First-principles data

| Compound | Space group | Functional | Linear thermal expansion at 300 K in dynamics under a potential corrected by DFT [10⁻⁶/K] |
|---|---|---|---|
| ErFeF6 | Fm-3m, #225 | PET-OMat corrected by r²SCAN, by classical dynamics at 300 K | 7.3 |